formula  symmetry  method  DOS near E_F (about ±0.2 eV) [states/eV per atom]  mean carrier speed at the Fermi energy [10⁵ m/s]
4H-Ag  P63/mmc, No. 194  LDA (VWN)  0.270  13.66